Computed values

HSE06 (relaxed in HSE06) run on nitrogen-on-oxygen substitutional defect in InGaZnO₄ (amorphous, 3 K/ps cooling), O position, pre-defect bond distances (Å): 1.85 (Ga), 1.97 (Zn), 2.14 (Zn), 2.21 (In) (remark: a learned potential made the glass; not checked against measurements, and a related check on crystals missed; one site in one model; includes a lasting rearrangement of the glass) finished: effective correlation energy U = 0.20 eV